Simulation summary

Within r²SCAN+U, Ba5Ho8Mn4O21 [I4/m] is found to have a nearest neighbours (Mn–O) of 2.03 Å, a nearest neighbours (Ho–O) of 2.25 Å and a nearest neighbours (Ba–O) of 2.64 Å. Within r2SCAN, La2Au4InGa3 [P-4m2] is found to have a nearest neighbours (Au–Ga) of 2.51 Å, a nearest neighbours (Au–In) of 2.72 Å and a nearest neighbours (La–Ga) of 3.40 Å. CuVF6 [I4/mmm] was studied in r2SCAN, where its nearest neighbours (V–F) equals 1.78 Å and its nearest neighbours (Cu–F) equals 1.90 Å. Within r²SCAN+rVV10, Rb2NbTe2S [P-1] is found to have a nearest neighbours (Nb–S) of 2.36 Å, a nearest neighbours (Nb–Te) of 2.62 Å and a nearest neighbours (Rb–S) of 3.43 Å.